DFT (LDA) run on NbRuRhAl (space group I-4m2) finished: V/N = 14.2 Å^3/atom